DFT results

wurtzite GaN in P63mc, hexagonal, manganese on the gallium site neighboring calcium on the gallium site, charge +1, spin 1, about Cs symmetry, nucleus: Ga with 4 N at 1.91 to 2.02 Å, 3.25 Å from the atom with the most spin, mean of 2 alike by PBEsol on HSE06 geometries (remark: the isotropic part lacks core polarization) => isotropic hf interaction constant a of ⁶⁹Ga 23.6 MHz, ⁶⁹Ga anisotropic hyperfine parameter b (A∥ = a + 2b) 2.95 MHz